[r²SCAN+rVV10] bare a-HfO2, etch step *HfBr + HBr(g) → *HfBr-Br + H (on 1 O) (HBr splitting its H-Br bond; once the site has reacted with 1 HBr), 1.19 nm² cell (remark: not checked against measurements; one patch of a glass that a learned potential made; other bonds change too): E(lowest product found) − E(separated reactants) for the same dissociation (product bonding may differ from the equation) = -0.56 eV
[r²SCAN ΔSCF on r²SCAN+rVV10 geometries] (101)-oriented α-cristobalite SiO2 with a single-silanol surface concentration of 4.9 × 10¹⁴ cm⁻², surface O atom (bonded to H and Si, and to Sr of the adsorbate; 0.4 Å below the adsorbate-free surface's top heavy atom) beside intact adsorbed Sr(C5Me5)2, coverage 0.61 per nm² (remark: its lab check passed, but had no case like this; at best metastable, as a reacted form is lower): EB(O 1s) (adsorbate-free surface E_vac = 0, calibrated to one experimental line) = 537.26 eV, O 1s binding energy shift relative to the substrate peak = -0.71 eV, initial-state term of ΔEB(O 1s) relative to the substrate line = -0.27 eV, final-state component of the O 1s CLS (referenced to the substrate line) = -0.44 eV
[HSE06 ΔSCF on r²SCAN geometries] B1 magnesium monoxide, Na at the Mg position (NaMg), charge -1, atom: Mg with 6 O at 2.00 to 2.11 Å, 4.2 Å from the defect (remark: such values missed their lab check, which had only other elements; the frozen core may make Mg's shifts 10 to 20% too large): Mg 2p core-level binding energy shift from the defect-free crystal = -0.54 eV
[r²SCAN ΔSCF on r²SCAN+rVV10 geometries] bare (101) surface of anatase TiO2, C atom (bonded to 2 H and 2 C) of intact adsorbed EtCOOH, coverage 0.86 per nm²: EB(C 1s) (adsorbate-free surface E_vac = 0, calibrated to one experimental line) = 291.12 eV
[DFT (r2SCAN)] tungsten silicide [I4/mmm, No. 139], bound S–vacancy pair, with the vacancy on the W site,, S next to 5 Si: shortest S-Si interatomic distance = 2.07 Å, off-centre distance of sulfur from the closest ideal tungsten site (vacated) = 0.85 Å
[DFT (r2SCAN)] ruthenium monoaluminide [Pm-3m, No. 221], vacancy-mediated vanadium diffusion, on Al's site, paired with a vacancy of Al (remark: not checked against measurements; a lower, disordered structure isn't counted; the vacancy wasn't relaxed in its final electronic state; in the lowest pair an atom of Ru has filled the Al vacancy and left its own site empty): vacancy–solute binding energy, positive for attraction = 0.00 eV
[r²SCAN ΔSCF] a-InGaO (In:Ga = 2:1), O atom (neighbours Ga at 1.85 Å (which has 4 O), In at 2.10 Å (5 O), In at 2.30 Å (5 O); 2.93 Å from the defect) at an O vacancy holding one H (charge -1; as H on metal; the missing O was bonded to 2 In and 2 Ga; nearest metals In at 1.9 Å, Ga at 2.1 Å, In at 2.2 Å, Ga at 2.3 Å and Ga at 3.4 Å) (remark: not checked against measurements; a learned potential made the glass; it may ionize in a larger cell; metals trap two of the electrons, and in HSE06 such forms are almost never as stable as charge +1; includes a lasting rearrangement of the glass; without the cell's charged background, about 0.2 eV higher per unit of positive charge): core-electron binding energy shift ΔCEBE of O 1s from the O mean in the defect-free film = -0.58 eV
[DFT-PBEsol] amorphous InGaZnO4 with a surface OH density of 6.9 nm⁻², band of the Ga-O stretch of O bonded to Ga and Mo (mixed with the Mo-O stretch of O bonded to Ga and Mo; one mode per cell) at the reacting site after the step O-H* + MoO2Cl2 → O-MoO2Cl* + HCl, 1.2 nm² cell (remark: one small patch, and a learned potential made the glass; the product may have lower forms): d_avg of the bonds involved in the stretching mode = 1.829 Å
[ωB97X-D3(BJ)] complex of WH4(O) with AlH2Cl formed when WH3(O)Cl and AlH3 exchange ligands in the gas phase, singlet: S_rel (298 K, 1 bar, separated reactants as zero) = -155.0 J/(mol K), W–Al bond length (additional bond between the reactants) = 2.73 Å, Mayer bond order (MBO) of the additional W–Al bond linking the reactants = 0.24, W–H bond length (additional bond between the reactants) = 1.81 Å, Mayer bond order (MBO) of the additional W–H bond linking the reactants = 0.62, O–Al bond length (additional bond between the reactants) = 1.85 Å
[r²SCAN+rVV10] a-Zn2SiO4, reaction Si-O + NH3 → Si-NH2 + H-O of one molecule with one Si-O bond, at one 1.64 Å bond picked as typical, with the attacked Si bonded to 4 O, and the leaving O to 1 Si and 2 Zn at angles of 121° and 125° to the bond (remark: barely checked against measurements; a learned potential made the glass; other bonds change too; probably about 0.2 eV too low, to judge by coupled cluster on molecules; the search is unsure in glasses with a metal; the highest of 2 saddles; includes the molecule's move from another atom, where it may react more easily; a higher saddle may lie on the way): barrier to reaction from the molecule's energetically most favourable state beside the bond = 1.37 eV
[r²SCAN+rVV10] 6-atom rhenium cluster supported on the bare (10-10) surface of wurtzite ZnO, unreacted with the surface (remark: this method missed its lab check; a larger cell may hold a lower, longer shape; rests on an intact structure that is metastable against reacting with the surface): E_upright/heaped − E_flat = -0.75 eV
[DD-RSH-CAM] Mg3CdTe4 [P-43m], Fe on Cd's site, an ordered alloy (remark: this method missed its lab check on levels): E_ZPL (electron capture, initial charge +1) = 3.12 eV, relaxation energy for electron capture in charge state +1 = 0.28 eV, ⟨ħω⟩ (e⁻ capture, initial q = +1) = 28 meV, Huang–Rhys factor S (lower bound, electron capture, q = +1) = 10.1, configuration-coordinate crossing-point barrier for electron capture by the +1 charge state = 7.12 eV, luminescence band maximum for radiative capture of an electron by the defect with charge +1 = 2.84 eV
[r²SCAN+rVV10] unsupported 6-cation-layer ZrO2 (001) slab cleaved from the monoclinic P21/c phase, 2×1 cell, bare, doped with 1 La for Zr and 1 F for O per 54 Å² cell, dopants in the middle layers (remark: not checked against measurements; the k-mesh can miss a band edge): ionisation potential averaged over the two faces = 8.12 eV, electron affinity E_vac − EC (avg. of both sides) = 3.84 eV, calculated energy band gap (counting any surface states) = 4.28 eV
[ωB97X-D3(BJ)] gas-phase abstraction Sc(N(CH3)2)3 + H → Sc(CH3NCH2)(N(CH3)2)2 + H2: length of the reacting C–H bond in the first reactant = 1.11 Å, Mayer bond order of the reacting C-H bond in the first reactant = 0.95, net charge on the Sc atom in reactant 1 by Hirshfeld partitioning = 0.68 e, Hirshfeld partial charge on C at the reaction center of the first reactant = -0.07 e
[r²SCAN+rVV10] Ge(100)-(2×1), with one OH and one H on each dimer, and every OH on the same side of the row, surface Ge atom (bonded to H and 2 Ge, and to C of the adsorbate; 1.5 Å below the adsorbate-free surface's top heavy atom) beside reacted C2H4 (inserted into a surface Ge-Ge bond), coverage 0.78 per nm² (remark: other products may be lower): bonded Ge–H distance = 1.54 Å, minimum bond distance r_min(Ge–Ge) = 2.43 Å, longest Ge-Ge bond distance = 2.45 Å, Ge–C bond length to the adsorbate = 1.99 Å
[rev-vdW-DF2] bond cleavage in CH2NH* to yield CH2* and NH* on the Si-terminated HfSi(210) slab (bulk cell with b < c < a) (remark: this method missed its lab check): reaction barrier measured from the adsorbed reactant = 1.24 eV, saddle-point energy with respect to the gaseous reactant = -0.64 eV
[binary-encounter-Bethe (BEB) theory on G0W0 levels//ωB97X-D3(BJ)] gaseous TiF2(NMe2)2, name: bis(dimethylamido)difluorotitanium (remark: not checked against measurements): Maxwellian-averaged ionization rate coefficient at an electron temperature of 2 eV = 4.9e-16 m³/s, Maxwellian-averaged ionization rate coefficient at an electron temperature of 3 eV = 3.8e-15 m³/s, Maxwellian-averaged ionization rate coefficient at an electron temperature of 5 eV = 2.5e-14 m³/s, Maxwellian-averaged ionization rate coefficient at an electron temperature of 10 eV = 1.4e-13 m³/s
[PW6B95-D3(BJ)//ωB97X-D3(BJ)] the gas-phase addition Nb((CH3)3CN)(N(CH3)2)3 + SiH2Cl2 → Nb(SiH2ClNC(CH3)3)(N(CH3)2)3Cl (remark: not checked against measurements; a far lower saddle may exist): ΔH‡(298 K) relative to separated reactants on the singlet surface = -20.9 kJ mol⁻¹
[harmonic transition-state theory on rev-vdW-DF2] decomposition of IrCl(CO)3* to IrCl(CO)2* + CO* on H-covered Al/Ir-terminated IrAl(110) at 7.8 H/nm², 1.02 nm² cell (remark: this method missed its lab check on clean surfaces' barriers; the layer rearranges into a higher form than its reference, and a lower one may exist; may be too fast, as any rise to the separated fragments isn't counted; further bonds break past the saddle): log₁₀ of the reaction probability per gas-surface collision at 300 °C, without blocking by the layer = 0.0
[LDA on r²SCAN+rVV10 geometries] FE Hf0.5Zr0.5O2(001) (Pca2_1) between Si-terminated CoSi2(001) plates with no voltage across them, 10 cation planes thick, ordered alloy, fluorite-type CoSi2 strained to fit the film, abrupt single-domain model, polarization counted from cubic fluorite (remark: not checked against measurements; the electrode is strained by up to 5.1%): out-of-plane internal field E_int in the film (positive if parallel to the polarization) = 0.2 MV/cm
[rev-vdW-DF2] interstitial N atom beneath the Cu(110) surface, 1.8 N atoms/nm², most stable site 2.15 to 4.3 Å deep: perpendicular height of nitrogen measured from the outermost atoms of the clean surface = -3.68 Å, minimum N–Cu interatomic distance = 1.92 Å, net Bader charge of N = -1.11 e
[hybrid DFT (HSE06)] V_O–Cl complex near the Si(001)/HfO2 interface, 0.3 Å into the amorphous HfO2 from interface 1, the upper (001) face of Si against HfO2 (remark: one site in one model): net spin magnetic moment in charge state -1 = 0.00 Bohr magnetons, shortest bond distance from the Cl atom, to a neighbouring Hf, charge state -1 = 2.673 Å, partial charge of the chlorine atom from intrinsic atomic orbitals, charge state -1 = -0.40 e
[r²SCAN with semicore states] amorphous 4:1:1 indium-gallium-zinc oxide, In atom (bonded to 5 O at 2.10 to 2.26 Å), defect-free, quenched sample 5 (remark: such values missed their lab check, which had only other elements; a learned potential made the glass): ¹¹⁵In quadrupole coupling C_Q (eQV_zz/h) = 291 MHz
[HSE06 on r²SCAN geometries] a-InGaO (In:Ga = 1:2), O atom (bonded to 1 In and 2 Ga; 3.30 Å from the defect) at an O vacancy holding one H (charge +1; as H on metal; the missing O was bonded to 3 Ga; nearest metals Ga at 1.9 Å, Ga at 1.9 Å, Ga at 2.6 Å, In at 3.2 Å and Ga at 3.3 Å) (remark: such values missed their lab check; a learned potential made the glass): C_Q (e²qQ/h) of ¹⁷O = 5.49 MHz